cubic perovskite BaNiO3 (Pm-3m), on the lattice of SrNiO3
functional: r2SCAN+rVV10
remark: doubtful
net moment: 0.28 μB per atom

Ga3Se2 (R-3m)
functional: DFT (LDA)
density of states within about 0.2 eV of the Fermi level: 0.268 states/eV per atom

NaCaClBr2 (No. 63)
functional: PBE0
computed smallest direct gap: 6.255 eV

InAlO3 (No. 161)
functional: hybrid DFT (HSE06)
computed band gap: 4.19 eV

CuIr7 (No. 225)
functional: hybrid DFT (HSE06)
computed band gap: 0.00 eV

Li2MgF4 (Cmmm)
functional: PET-MAD-S 1.6+D3(BJ) (machine-learned potential)
shear modulus (Hill average): 34.02 GPa
Young's modulus (Hill average): 84.61 GPa
Poisson's ratio (Hill average): 0.243
longitudinal speed of sound in a polycrystal: 6.035 km/s
transverse speed of sound in a polycrystal: 3.514 km/s
elastic Debye temperature: 541.8 K

TiCo2P2 (I4/mmm)
functional: optPBE-vdW
volume: 12.3 Å³ per atom

Rb2Li2ZrSe4 (No. 21)
functional: TASK
hole mass (harmonic mean over directions): 1.040 m_e

TaPt2Ni (No. 139), +2% [001] uniaxial strain
functional: DFT (r2SCAN)
lattice constant a: 3.832 Å
lattice constant c: 7.956 Å
density: 17.90 g/cm³
mean distance to the nearest neighbour: 2.710 Å
shortest distance from Ni to its first shell of neighbours: 2.710 Å
longest distance from Ni to its first shell of neighbours: 2.762 Å

MgMnF6 (No. 148), under 10 GPa
functional: DFT (r2SCAN)
net moment: 0.38 μB per atom

Gd2S3-type yttrium oxide, under 7.5 GPa
functional: hybrid DFT (HSE06)
computed smallest direct gap: 4.236 eV
experiment: Y2O3 (Ia-3) at ambient pressure: band gap = 5.6 eV (approximate value)

Lu6O3N2 (No. 12)
functional: SevenNet-l3i5 (machine-learned potential)
remark: without LO-TO splitting
top optical phonon: 464 cm⁻¹